Calculated properties

PET-OMAD-S (machine-learned potential) predicts that Sr$_2$CaSbBr$_2$Cl (P4/mmm) (remark: doubtful: the cell and its end members may not have kept one structure) has a mixing energy relative to Sr$_2$CaSbBr$_3$ and Sr$_2$CaSbCl$_3$ in the P4/mmm structure of 1.482 meV atom⁻¹.

r2SCAN gives SrAuGaN (P4/nmm) a calculated bandgap energy of 0.00 eV.

PBEsol predicts that RbTaSCl$_4$ (C2) has a unit-cell edge length a of 11.61 angstrom, a b of 5.105 angstrom, a unit cell dimension c of 7.027 angstrom, a D$_{calc}$ of 3.782 g cm⁻³, an average nearest-neighbor distance of 2.458 angstrom and a conventional-cell β of 111.9 °.

HSE06 gives In$_3$AlP$_2$Sb$_2$ (P3m1) a Hill shear modulus of 28.00 GPa, an E$_{Hill}$ of 72.03 GPa, a C11 of 93.60 GPa, a C12 of 37.79 GPa, a C13 of 30.82 GPa and a C33 of 120.6 GPa.